{"formula": "α-cristobalite SiO2(101) surface with a single-silanol density of 4.9 nm⁻²", "case": "reaction O-Sb(NMe2)2* + H2O → O-Sb(NMe2)(OH)* + HNMe2 (co-reactant's ligand exchange; following O-H* + Sb(NMe2)3 → O-Sb(NMe2)2* + HNMe2; the grafted Sb is bonded to one O of the surface), A = 1.63 nm² per surface cell", "xc": "r²SCAN+rVV10", "remark": "not checked against measurements", "adsorption energy before reaction (negative if bound) [eV]": -0.71}
{"formula": "(110) surface of silicon with every outermost atom terminated by a single hydrogen atom", "case": "etch step (*Si)(*SiH)2SiH + NF2(g) → (*Si)(*SiH)2Si• + NHF2(g) (NF2• taking H), simulation cell of 1.25 nm²", "xc": "r²SCAN+rVV10", "remark": "not checked against measurements", "reactant adsorption energy (negative if bound) [eV]": -0.13, "reaction energy ΔEr (free reactants → free products) [eV]": 0.24, "E(adsorbed products) − E(separated reactants) [eV]": -0.01, "E_des of the gaseous product [eV]": 0.25}